First-principles data

Task: estimate the r2SCAN meta-GGA result for C on Si's site near the interface of SiO2 on Si(001) (model 3) (1.4 Å into the amorphous SiO2 from interface 2, at a site bonded to 4 O) (remark: one site in one model; one charge is only metastable; the same calculation in HSE06 missed its lab check).
Answer: transition level above valence band of Si (0/-1) 2.01 eV